Calculated properties

Task: estimate the LDA result for the neutral Li interstitial (Li_i) in BaScP2O8 (space group P-3m1) (36-atom supercell, referenced to the pure elements) (remark: doubtful: it includes the strain energy of another functional's geometry).
Answer: E_form -4.7 eV

Q: What does LDA (VWN) give for MoPd2(0001) (space group R-3m) (film 13.5 angstroms in thickness) (remark: doubtful: it includes the strain energy of another functional's geometry)?
A: The surface energy γ is 1.5 J m-2.

Task: estimate the rVV10 result for a Sb atom occupying a Se lattice site (SbSe) (site 1 of 3) in PdGeSe3 (space group C2/m) (1/18 substitution).
Answer: M_tot per cell 1 μ_B and largest local spin magnetic moment μ_spin 0.265 μ_B

Q: What does r²SCAN+rVV10 give for a 2D sheet of Ag2MoBr6 (space group R-3) (1-layer-thick film)?
A: The mean nearest-neighbor separation is 2.626 Å, the vertical height h between the lowest and highest atoms is 3.012 Å and the cell length a is 6.852 Å.

Task: estimate the SOGGA result for a neutral Ca-on-Zn antisite in Ca2Pt4ZnSi3 (space group P-4m2) (40-atom cell).
Answer: DOS near EF (about ±0.4 eV) 0.508 states/eV per atom

Task: estimate the r²SCAN+rVV10 result for the (11-20) surface plane of tin monocarbide (SnC) (space group R-3m) (film 7.1 angstroms in thickness) (remark: doubtful: it includes the strain energy of another functional's geometry).
Answer: surface energy γ 0.7 J m-2

Q: What does rVV10 give for Sn2TeSe6 (space group C2/m)?
A: The average volume per atom is 28 Å^3/atom.

Q: What does HSE06 give for Si4PN3 (space group C2/m)?
A: The energy at which optical absorption first reaches 10 per micrometre is 2.588 eV, the reflectance (589 nm) is 22.36 %, the real refractive index (589 nm) is 2.782, the optical extinction coefficient at a wavelength of 589 nm is 0.174, the real refractive index (193 nm) is 2.438 and the optical extinction coefficient at a wavelength of 193 nm is 1.102.

Q: What does HSE06 give for a Cl atom occupying a F lattice site (ClF) in InCdGaF6 (space group P312) (1/18 substitution)?
A: The computed largest eigenvalue gap in the neighborhood of the Fermi level is 3.966 eV and the computed occupied-unoccupied gap is 3.966 eV.

Task: estimate the BEEF-vdW result for U3Ga5 (space group Cmmm).
Answer: ΔHf -0.2 eV/atom

Task: estimate the HSE06 result for TiBi4 (space group P4/mcc).
Answer: computed VBM–CBM gap 0.0 eV

Q: What does PBEsol give for TaPtSi (space group Pnma)?
A: The average volume per atom is 15 Å^3/atom.